Calculated properties

With r2SCAN+rVV10, we obtain for rhombohedral calcium tin iodide Ca2SnI6 (No. 166) a mass density of 4.358 g/cm³, an average nearest-neighbor distance of 3.153 angstrom, a cell length a of 4.479 angstrom, a length of lattice vector c of 63.20 angstrom and an avg. NN distance at the Ca site (6 neighbors) of 3.136 angstrom.
Calculations on tetragonal Co4Pd4PtRu4 intermetallic (No. 87) with PBEsol yield a mass density of 12.36 g/cm³, an average nearest-neighbor distance of 2.559 angstrom, a cell length a of 9.518 angstrom, a length of lattice vector c of 3.740 angstrom and an avg. NN distance at the Ru site (12 neighbors) of 2.625 angstrom.
With r2SCAN, we obtain for monoclinic nickel(II) pyrovanadate (No. 15) (remark: not the ground state) a mass density of 3.835 g/cm³, an average nearest-neighbor distance of 1.740 angstrom, a cell length a of 7.522 angstrom, a b lattice parameter of 8.085 angstrom, a length of lattice vector c of 10.13 angstrom and a lattice angle β of the conventional cell of 111.4 deg.
Calculations on rhombohedral tungsten molybdenum nitride WMoN2 (No. 166) with r2SCAN yield a mass density of 12.57 g/cm³, an average nearest-neighbor distance of 2.170 angstrom, a cell length a of 3.246 angstrom, a length of lattice vector c of 13.37 angstrom and an avg. NN distance at the W site (6 neighbors) of 2.159 angstrom.
Calculations on tetragonal scandium titanium bismuth antimonide Sc2Ti2BiSb (No. 107) with PBEsol yield a mass density of 6.855 g/cm³, an average nearest-neighbor distance of 2.881 angstrom, a cell length a of 4.025 angstrom, a length of lattice vector c of 15.45 angstrom and an avg. NN distance at the Sc site (5 neighbors) of 2.923 angstrom.
Calculations on tetragonal CrFe2Cu intermetallic (No. 139) with PBEsol (remark: doubtful) yield a mass density of 8.595 g/cm³, an average nearest-neighbor distance of 2.491 angstrom, a cell length a of 3.539 angstrom, a length of lattice vector c of 7.011 angstrom and an avg. NN distance at the Cu site (12 neighbors) of 2.495 angstrom.
Calculations on monoclinic Nb6W intermetallic (No. 12) with r2SCAN yield a mass density of 9.967 g/cm³, an average nearest-neighbor distance of 2.808 angstrom, a cell length a of 10.39 angstrom, a b lattice parameter of 3.268 angstrom, a length of lattice vector c of 7.345 angstrom and a lattice angle β of the conventional cell of 98.17 deg.
With r2SCAN, we obtain for monoclinic K2PbSnGeS4 (No. 8) a mass density of 4.131 g/cm³, an average nearest-neighbor distance of 2.677 angstrom, a cell length a of 16.98 angstrom, a b lattice parameter of 3.953 angstrom, a length of lattice vector c of 8.269 angstrom and a lattice angle β of the conventional cell of 118.8 deg.